Calculated properties

Ni4Ru3Al in Pmmm by DFT-r2SCAN -> density 9.761 g/cm³, mean distance to the nearest neighbour 2.564 Å, lattice constant a 3.639 Å, lattice constant b 3.640 Å, lattice constant c 7.257 Å, mean distance from the Ni site to its first shell of neighbours 2.697 Å